Calculated properties

[G0W0 from r2SCAN] Cu2K4Te2S (C2/c): onset energy of fast electron-initiated impact ionization (G0W0) = 6.5 eV, onset energy of fast impact ionization for holes (G0W0) = 9.8 eV, G0W0 electron lifetime at 15 eV above the CBM = 0.52 fs, calculated Eg (G0W0, as used in the ionization rates) = 3.34 eV